formula	symmetry	system	method	result
orthorhombic Al2CuKSeS3	Ama2, no. 40	-	HSE	calculated E_gap 2.98 eV
hexagonal GaSr	P63/mmc, no. 194	NSP calculation	r²SCAN	average volume per atom 32.5 Å³/atom
rhombohedral HfBH	R-3m, no. 166	-	GGA-PBEsol	density 11.56 g/cm³; DOS(E_F) 0.11 per eV per atom
demartinite (potassium hexafluorosilicate)	-	-	r²SCAN	static dielectric constant ε_0 5.5